Compound	Symmetry	Theory	net spin moment [Bohr magnetons per atom]
Ga₂MoO₆	P4₂/mnm, no. 136	r2SCAN	0.00
LiHf₂Ge₂	P4/mbm, no. 127	PBEsol	0.00